First-principles data

Compound, Symmetry, System, Method, Result
Au8In3, C2/m, "Cd substituting for In (next to 11 Au and 1 In), 1 in 9", HSE06, density of states within about 0.4 eV of the Fermi level 0.235 states/eV per atom
Ca2ZnNAs, P4/mmm, "substitutional tin on the arsenic site, 1 in 6", r²SCAN+SOC, density of states within about 0.4 eV of the Fermi level 0.120 states/eV per atom
MgV2O4, I4_1/amd, "substitutional niobium on the vanadium site, 1 in 8", v2-sregTM, density of states within about 0.4 eV of the Fermi level 0.332 states/eV per atom; spin polarisation near the Fermi level 13.82 %; net spin moment of the cell 2.124 μB; largest spin moment on one atom 2.108 μB
Co2HfSi2, I4/mmm, "substitutional silver on the cobalt site, 1 in 10", r²SCAN+rVV10, density of states within about 0.4 eV of the Fermi level 0.523 states/eV per atom
Pd7BiAs2, Fmmm, "neutral palladium on the arsenic site, 30-atom cell", r2SCAN, density of states within about 0.4 eV of the Fermi level 0.481 states/eV per atom
Mg2Ir5B2Ge, P4/mbm, "substitutional antimony on the germanium site, 1 in 4", LDA, density of states within about 0.4 eV of the Fermi level 0.198 states/eV per atom
V6PdSb, Pm-3, "substitutional silver on the palladium site, 1 in 4", PBEsol, density of states within about 0.4 eV of the Fermi level 1.357 states/eV per atom; net spin moment of the cell 0.000 μB; largest spin moment on one atom 0.000 μB
CaPd4Ga6, P-6m2, -, PBEsol, density of states within about 0.4 eV of the Fermi level 0.350 states/eV per atom
Cr2RhN, P-6m2, "neutral Cr vacancy, 36-atom cell", r²SCAN+rVV10, density of states within about 0.4 eV of the Fermi level 0.908 states/eV per atom
Mg4NiCu, P4/mcc, "substitutional lithium on the magnesium site, 6.25% Li", PBEsol, density of states within about 0.4 eV of the Fermi level 0.420 states/eV per atom
La3PdCu3, C2, "substitutional lutetium on the lanthanum site (12-fold site), 1 in 15", PBEsol, density of states within about 0.4 eV of the Fermi level 0.829 states/eV per atom
Ti4ZnGe7, I-4m2, "substitutional silicon on the germanium site (site 3 of 5), 14.3% Si", SCAN, density of states within about 0.4 eV of the Fermi level 0.368 states/eV per atom
TiWO4, Pnc2, -, r2SCAN, density of states within about 0.4 eV of the Fermi level 0.651 states/eV per atom; energy of mixing from WO2 and TiO2 in the Pbcn structure 112.5 meV/atom
UIrSi3, I4mm, "substitutional platinum on the iridium site, 1 in 5", PBEsol, density of states within about 0.4 eV of the Fermi level 1.371 states/eV per atom; spin polarisation near the Fermi level 65.65 %; net spin moment of the cell 10.64 μB; largest spin moment on one atom 2.003 μB
Mg5PdZn2, Fmmm, "substitutional silver on the palladium site, 1 in 8", PBEsol, density of states within about 0.4 eV of the Fermi level 0.323 states/eV per atom
Hf3Zr4CN6, P1, "neutral nitrogen vacancy defect (site 1 of 6), 28-atom cell", HSE06, density of states within about 0.4 eV of the Fermi level 0.264 states/eV per atom
NiTeO, P4/nmm, -, r2SCAN, density of states within about 0.4 eV of the Fermi level 0.718 states/eV per atom
Ni7Ge, Fm-3m, "substitutional silicon on the germanium site, 1 in 4", SOGGA11, density of states within about 0.4 eV of the Fermi level 1.485 states/eV per atom; spin polarisation near the Fermi level -37.94 %; net spin moment of the cell 10.87 μB; largest spin moment on one atom 0.588 μB
Au13Cu3, Amm2, "neutral Au vacancy (site 2 of 7), 32-atom cell", r2SCAN, density of states within about 0.4 eV of the Fermi level 0.259 states/eV per atom
NbRhCo2, P4/mmm, -, r2SCAN, density of states within about 0.4 eV of the Fermi level 0.779 states/eV per atom
VMo3Ge5Si3, Pm, "substitutional aluminum on the germanium site (site 1 of 5), 1 in 10", rev-vdW-DF2, density of states within about 0.4 eV of the Fermi level 0.371 states/eV per atom
CoIn6, P4/mmm, "substitutional zinc on the indium site (site 1 of 3), 1 in 24", vdW-DF3-opt2, density of states within about 0.4 eV of the Fermi level 0.587 states/eV per atom
AuCu2Sn3, P-3m1, "neutral O interstitial, 36-atom cell", HSE12, density of states within about 0.4 eV of the Fermi level 0.275 states/eV per atom
Ni3Cu4, R3m, "substitutional silver on the copper site (site 1 of 4), 25% Ag", r2SCAN, density of states within about 0.4 eV of the Fermi level 0.705 states/eV per atom; spin polarisation near the Fermi level -53.96 %; net spin moment of the cell 1.857 μB; largest spin moment on one atom 0.804 μB
Ba2MgAg2, P4/mbm, "substitutional lithium on the magnesium site, 1 in 6", r2SCAN, density of states within about 0.4 eV of the Fermi level 0.674 states/eV per atom
BaMgAu2Al2, P-3m1, "substitutional potassium on the barium site, 1 in 9", HSE06, density of states within about 0.4 eV of the Fermi level 0.341 states/eV per atom
Sr2LaO3, C2/m, -, r2SCAN, density of states within about 0.4 eV of the Fermi level 0.263 states/eV per atom
EuPt4In, F-43m, "substitutional strontium on the europium site, 1 in 4", HSE06, density of states within about 0.4 eV of the Fermi level 0.375 states/eV per atom; spin polarisation near the Fermi level 21.64 %; net spin moment of the cell 20.75 μB; largest spin moment on one atom 6.874 μB
VWRhPt, Pmmm, "Ta substituting for W, 1 in 8", r2SCAN, density of states within about 0.4 eV of the Fermi level 0.608 states/eV per atom
Hf2Ta5C7, R-3m, "W substituting for Ta (site 1 of 3), 20% W", r2SCAN, density of states within about 0.4 eV of the Fermi level 0.275 states/eV per atom
Ir2AuTe4, Fd-3m, -, LDA, density of states within about 0.4 eV of the Fermi level 0.401 states/eV per atom
B2 RuSi, -, -, PBEsol, density of states within about 0.4 eV of the Fermi level 0.149 states/eV per atom